Compound, Symmetry, Case, Functional, Result
Hf2ZrIn3, Cmmm, -, DFT (r2SCAN), formation energy -0.32 eV per atom
B4CO4, -, "(110) film, about 12 Å thick (on the ordered crystal's own axes), with Se for the outermost O", DFT-PBEsol, ionization energy 5.29 eV